Computed values

crystal & symmetry & case & functional & computed minimum vertical band gap [eV] \\
\hline
InGa2Al3Sb6 & P3m1, no. 156 & +1% biaxial strain parallel to (11-20) & EV93 & 0.302 \\
CsSrTlI6 & P312 & on the lattice of CsSrInI6 & M05 & 2.925 \\